formula  symmetry  case  theory  remark  result
o-HfO2  Pca21, orthorhombic  N_O-C_O pair, charge +3, at a 3-fold site of O, C1 symmetry, atom: the defect's N, with 1 C and 3 Hf as neighbours  r²SCAN  the structure may be metastable in r2SCAN  largest eigenvalue of the on-site force-constant matrix (all other atoms held fixed) 60.8 eV/Å²; on-site IFC (intermediate axis, other atoms fixed) 25.2 eV/Å²; smallest eigenvalue of the on-site force-constant matrix with all other atoms held fixed 6.06 eV/Å²
an N dangling bond (backed by two Ga and one Al) near the interface of SiO2 on the polar faces of Al0.25Ga0.75N  -  0.8 Å into the Al0.25Ga0.75N from interface 2, the N face, (000-1), of Al0.25Ga0.75N against SiO2, total charge 0, reaction: N-H + H′2 → N-H′ + HH′  r2SCAN+rVV10 + transition-state theory with a kT/h prefactor  one path at one site in one model; not checked against measurements  decadic logarithm of the forward rate constant in 1/s, corrected for zero-point energy, at 125 °C -14.3; decadic logarithm of the forward rate constant in 1/s, corrected for zero-point energy, at 400 °C -3.0; log10 of the backward rate constant in s⁻¹, including ZPE correction, at 125 °C -14.4; log10 of the backward rate constant in s⁻¹, including ZPE correction, at 400 °C -3.0
Ge-Si bond oxidation in SiGe (modeled as a Ge(GeH3)(SiH3)(OH)-SiH3 cluster) by peracetic acid (PAA) in aqueous solution  -  3 additional explicit water molecules, 1 M etchant, stepwise oxidation  ωB97M-V/C-PCM//B3LYP-D4  this method missed its lab check  Gibbs energy of the uncleaved intermediate referenced to infinitely separated reactants at 25 °C 59.3 kJ mol⁻¹; Gibbs energy of the second transition state relative to the separated reactants (Ge-O forms, Ge-Si breaks and O-O breaks, 25 °C) 73.2 kJ/mol
fluorinated α-Al2O3(0001) with 10.2×10¹⁴ F/cm²  -  reaction Al* + F* + NH3(g) → Al(NH2)* + HF(g) at a top Al atom (originally bonded to 3 F and 3 O), on a reconstructed surface, cell area 1.37 nm²  ωB97M-V//r2SCAN+rVV10  not checked against measurements; the surface has many rebuilt forms, and lower ones may exist  reaction energy of the ligand uptake step -0.01 eV